First-principles data

When the (110) surface of rock-salt YAs (Fm-3m) (ending in YAs over YAs) is calculated with DFT-r2SCAN, the tensile surface stress τ averaged over in-plane directions is 0.9 N/m.